First-principles data

Crystal & Functional & Remark & Result \\
\hline
amorphous Sm0.9Ga0.1O1.5/GaN stack & r2SCAN with hybrid band edges & a learned potential made the glass; this method failed a lab check: barrier for electrons; 4f levels left out & conduction band offset of Sm0.9Ga0.1O1.5 with respect to GaN 1.278 eV \\
Zr3Cu4Si2 on SiGe(110) & r2SCAN with HSE06 band edges & this method failed its lab check & n-type barrier height 0.37 eV; p-type barrier height 0.66 eV \\
RhSi–Si(110) interface, with Se segregation & r2SCAN with HSE06 band edges & this method failed its lab check & n-type barrier height 0.56 eV; p-type barrier height 0.56 eV \\
Ir3Si(101) [I4/mcm]/Y2Si2O7(110) [C2/m] interface & r2SCAN+rVV10 with HSE06 band edges & this method failed a lab check: a barrier's change between two metals on one substrate & n-type barrier height 2.97 eV; p-type barrier height 3.64 eV \\
BaGe6–β-Ga2O3(001) interface & r2SCAN with HSE06 band edges & this method failed its lab check & n-type barrier height -0.10 eV; p-type barrier height 4.29 eV \\
TiCu2Al–3C-SiC(110) interface & r2SCAN with HSE06 band edges & this method failed its lab check & n-type barrier height 0.70 eV; p-type barrier height 1.52 eV \\
Au(001) on LiF(001) (rock salt structure) & r2SCAN+rVV10 with HSE06 band edges & - & n-type barrier height 7.01 eV \\
Pnma TiSi(001) on P-4m2 AlInP2(100) [zincblende (110)] & r2SCAN+rVV10 with HSE06 band edges & this method failed a lab check: a barrier's change between two metals on one substrate & n-type barrier height 0.85 eV; p-type barrier height 1.34 eV \\